Fe2NiRu(110) surface in P4/mmm, 4.2 Å thin film
functional: DFT (PBEsol)
density of states within about 0.2 eV of the Fermi level: 1.429 states/eV per atom
spin polarisation near the Fermi level: -15.30 %
largest spin moment on one atom: 2.620 μB

Na6Se4Zn in P63mc, selenium-site chlorine (Cl(Se)) (7-fold site), 1 of 16 replaced
functional: SevenNet-l3i5 (machine-learned potential)
substitution energy: -0.84 eV

GaIn2P3 in P3m1, neutral antisite gallium on the indium sublattice (Ga(In)) (site 1 of 4), 36-atom simulation cell
functional: PBEsol0
computed widest gap near the Fermi level: 2.059 eV
computed gap between filled and empty levels: 2.059 eV

LaNiSi(110) surface in I41md, 4.4 Å thin film
functional: r2SCAN meta-GGA
work function: 2.92 eV

C2CaMgN4(010) surface in C2/m, 5.2 Å thin film
functional: DFT (PBE)
ionization energy: 4.41 eV

AlBN2(11-20) surface in P3m1, 7.1 Å thin film
functional: DFT (PBE)
remark: doubtful: it includes the strain energy of another functional's geometry
surface energy: 0.96 J/m2

HfSiO4 in Cmmm, (010) surface, 9.8 Å film
functional: DFT (PBE)
electron affinity: 5.72 eV

Sn5Ge2Si5 in Pmm2, As substituting for Si (site 4 of 5), 1 in 10
functional: r2SCAN meta-GGA
remark: doubtful: it includes the strain energy of another functional's geometry
substitution energy: 0.13 eV

CuPt-ordered In0.5Ga0.5Sb(11-20) surface in R3m, 6.6 Å thin film
functional: DFT (PBEsol)
density of states within about 0.2 eV of the Fermi level: 0.083 states/eV per atom

ordered Hf0.5Ti0.5S2 in P-3m1
functional: DFT (PBEsol)
computed widest gap near the Fermi level: 0.276 eV
computed gap between filled and empty levels: 0.276 eV

Pb, (0001)-cut slab, ~12 Å thick, outermost Pb replaced by Ge
functional: DFT (PBE)
density of states within about 0.2 eV of the Fermi level: 0.434 states/eV per atom

InO3Y in R32, neutral oxygen-site vacancy (V(O)) (site 2 of 2), 30-atom simulation cell
functional: r2SCAN meta-GGA
mean outward shift of the defect site's first shell of neighbours: -0.046 Å
largest shift of a host atom: 0.201 Å

osbornite (NTi), (001) face, 8.4 Å thin film
functional: RPBE
remark: doubtful: it includes the strain energy of another functional's geometry
surface energy: 0.99 J/m2

alpha-O5V2, two-dimensional (2D) nanosheet, layer count 2
functional: PBE+D3(BJ)
electron affinity: 6.85 eV
experiment: O5V2 (Pmmn): electron affinity 6.46 eV

Y2AlSi2 in Immm, (100) surface, 8.2 Å film
functional: r2SCAN meta-GGA
surface energy: 1.49 J/m2

Cd3MgSe2Te2 in P3m1
functional: SevenNet-0 (machine-learned potential)
elastic constant C44: 10.25 GPa
Poisson's ratio (Hill average): 0.369
longitudinal speed of sound in a polycrystal: 3.257 km/s
transverse speed of sound in a polycrystal: 1.482 km/s
elastic Debye temperature: 156.3 K